Calculated properties

With DFT-r2SCAN, we obtain for Pd5Cu2Ge (palladium copper germanide) (Pbam) a crystal density of 10.84 g/cm3, a formation energy with respect to competing phases of -3 meV per atom, an energy of cohesion of 4.31 eV atom⁻¹ and a DOS at the Fermi level of 0.42 per eV per atom.
With DFT-r2SCAN, we obtain for K2NiP2 (potassium nickel phosphide) (Cmcm) a crystal density of 2.71 g/cm3, a formation energy with respect to competing phases of -35 meV per atom and an energy of cohesion of 3.21 eV atom⁻¹.
With r2SCAN+rVV10, we obtain for SrNb2Se4 (strontium niobium selenide) (Pbcn) a crystal density of 5.86 g/cm3, a formation energy with respect to competing phases of 41 meV per atom and an energy of cohesion of 5.14 eV atom⁻¹.
Calculations on AlRhBr2Cl4 (C2/c) with r2SCAN+rVV10 yield a crystal density of 3.82 g/cm3, a formation energy with respect to competing phases of 6 meV per atom and an energy of cohesion of 3.49 eV atom⁻¹.
Calculations on CsPrTeCl2 (Pnma) with r2SCAN+rVV10 yield a crystal density of 4.33 g/cm3 and a formation energy with respect to competing phases of 52 meV per atom.
With r2SCAN+rVV10, we obtain for CdIn2SnN4 (Pmc21) a crystal density of 6.93 g/cm3, a formation energy with respect to competing phases of 43 meV per atom and an energy of cohesion of 3.68 eV atom⁻¹.
With r2SCAN+rVV10, we obtain for Rb2Sb3 (rubidium antimonide) (Fmmm) a crystal density of 4.29 g/cm3, a formation energy with respect to competing phases of 13 meV per atom and an energy of cohesion of 2.46 eV atom⁻¹.
With DFT-r2SCAN, we obtain for Sc5Ti2B8C2H2 (R3m) a crystal density of 3.83 g/cm3, a formation energy with respect to competing phases of 31 meV per atom, an energy of cohesion of 6.07 eV atom⁻¹ and a DOS at the Fermi level of 0.25 per eV per atom.